First-principles data

crystal & case & method & remark & Fermi level above the monoclinic HfO2 VBM at which charge states 0 and -2 have equal formation energy [eV] \\
\hline
oxygen vacancy with 2 nearby Hf replaced by 2 Y, near the interface of monoclinic HfO2(001) with amorphous SiO2 & at a depth of 0.2 Å in monoclinic HfO2 from interface 1 & r²SCAN & one site in one model; the defect moves or rebonds away from this site; the same calculation in HSE06 missed its lab check & 4.42 \\